Calculated properties

Formula	Symmetry	System	Theory	a-axis length [Å]	b lattice parameter [Å]	c [Å]	Mean distance between the dopant and its 8 nearest neighbours [Å]	Relative change in volume per atom [%]
RuCo5Al6	C2/m, No. 12	Ir substituting for Co (site 1 of 3), 1 in 15	DFT-r2SCAN	4.048	12.14	5.749	2.524	1.187